{"formula": "α-In₂Se₃-structured AlGaS₂Se monolayer ordered S-Al-Se-Ga-S from its bottom face", "case": "AbBaC-stacked and polar, strained to the lattice of the polar form, which has its tetrahedral metal below", "xc": "LDA", "remark": "not checked against measurements", "total-energy difference E − E(polar) [meV per 5-atom cell]": -14.78}
{"formula": "α-In₂Se₃-type monolayer Ga₂Se₂Te (Se-Ga-Te-Ga-Se, bottom to top)", "case": "in a form with both metals fourfold, on its own relaxed lattice", "xc": "PBEsol", "remark": "not checked against measurements; rough, as the gap is nearly or fully closed; the gap closes away from the polar form, so it's sensitive to the k-mesh; the polar form is unstable", "total-energy difference E − E(polar) [meV per 5-atom cell]": -56.41}
{"formula": "α-In₂Se₃-type monolayer Al₂SSe₂ (Se-Al-S-Al-Se, bottom to top)", "case": "in a form with sixfold metals and the middle anion off-centre, on the polar form's lattice", "xc": "r2SCAN+rVV10", "remark": "not checked against measurements", "total-energy difference E − E(polar) [meV per 5-atom cell]": 219.08}
{"formula": "α-In₂Se₃-type monolayer GaInS₃ (S-Ga-S-In-S, bottom to top)", "case": "relative to the polar form with its fourfold metal at the bottom, AbCaB form (both metals sixfold, middle anion centred), on the polar lattice", "xc": "r2SCAN+rVV10", "remark": "not checked against measurements", "total-energy difference E − E(polar) [meV per 5-atom cell]": 536.28}
{"formula": "α-In₂Se₃-type Ga₂S₃ monolayer", "case": "in a form with sixfold metals and the middle anion off-centre, on its own relaxed lattice", "xc": "PBEsol", "remark": "not checked against measurements", "total-energy difference E − E(polar) [meV per 5-atom cell]": 126.02}
{"formula": "α-In₂Se₃-type monolayer GaInTe₃ (Te-Ga-Te-In-Te, bottom to top)", "case": "reversed polarity, variable cell, referenced to the polar form with the fourfold metal below", "xc": "LDA", "remark": "not checked against measurements; the gap closes away from the polar form, so it's sensitive to the k-mesh", "total-energy difference E − E(polar) [meV per 5-atom cell]": 289.90}
{"formula": "α-In₂Se₃-type monolayer In₂S₂Se (S-In-Se-In-S, bottom to top)", "case": "in a form that is polar, but stacked as AbBaC, on the polar form's lattice", "xc": "PBEsol", "remark": "not checked against measurements", "total-energy difference E − E(polar) [meV per 5-atom cell]": 4.61}
{"formula": "α-In₂Se₃-type monolayer AlInSe₃ (Se-Al-Se-In-Se, bottom to top)", "case": "the polar form is the one with its fourfold metal below, in a form with sixfold metals and the middle anion off-centre, on the polar form's lattice", "xc": "LDA", "remark": "not checked against measurements", "total-energy difference E − E(polar) [meV per 5-atom cell]": 33.56}
{"formula": "an α-In2Se3-type monolayer of Ga2S2Se (S-Ga-S-Ga-Se from the bottom)", "case": "the polar form is the one with its fourfold metal below, in a form that is polar, but stacked as AbBaC, on the polar form's lattice", "xc": "r2SCAN", "remark": "not checked against measurements", "total-energy difference E − E(polar) [meV per 5-atom cell]": 7.37}
{"formula": "α-In₂Se₃-structured AlInS₂Se monolayer ordered S-Al-Se-In-S from its bottom face", "case": "reversed polarity (4-fold metal at top), cell clamped to the polar one (4-fold metal at bottom)", "xc": "HSE06 on r2SCAN+rVV10 geometries", "remark": "not checked against measurements", "total-energy difference E − E(polar) [meV per 5-atom cell]": 64.00, "ΔV (vacuum above minus vacuum below) [V]": 1.623}
{"formula": "α-In₂Se₃-structured GaInS₂Se monolayer ordered S-Ga-Se-In-S from its bottom face", "case": "AbBaC-stacked and polar, strained to the lattice of the polar form, which has its tetrahedral metal below", "xc": "r2SCAN", "remark": "not checked against measurements", "total-energy difference E − E(polar) [meV per 5-atom cell]": -1.82}
{"formula": "α-In₂Se₃-structured AlInSSe₂ monolayer ordered Se-Al-S-In-Se from its bottom face", "case": "polar form taken as the one with the 4-coordinated metal below, here a different polar stacking, AbBaC, on its own optimized lattice", "xc": "r2SCAN", "remark": "not checked against measurements", "total-energy difference E − E(polar) [meV per 5-atom cell]": 2.30}
{"formula": "In₂SSe₂ quintuple layer of α-In₂Se₃ type (Se-In-Se-In-S from the top)", "case": "the polar form is the one with its fourfold metal below, in a form with sixfold metals and the middle anion off-centre, on its own relaxed lattice", "xc": "r2SCAN", "remark": "not checked against measurements", "total-energy difference E − E(polar) [meV per 5-atom cell]": -5.60}
{"formula": "Al₂SeTe₂ quintuple layer of α-In₂Se₃ type (Te-Al-Te-Al-Se from the top)", "case": "polar form taken as the one with the 4-coordinated metal below, here a different polar stacking, AbBaC, on its own optimized lattice", "xc": "LDA", "remark": "not checked against measurements; rough, as the gap is nearly or fully closed; the gap closes away from the polar form, so it's sensitive to the k-mesh", "total-energy difference E − E(polar) [meV per 5-atom cell]": -6.24}
{"formula": "α-In₂Se₃-type monolayer GaInSe₃ (Se-Ga-Se-In-Se, bottom to top)", "case": "reversed polarity (4-fold metal at top), cell clamped to the polar one (4-fold metal at bottom)", "xc": "r2SCAN", "remark": "not checked against measurements", "total-energy difference E − E(polar) [meV per 5-atom cell]": 468.10, "ΔV (vacuum above minus vacuum below) [V]": 1.136}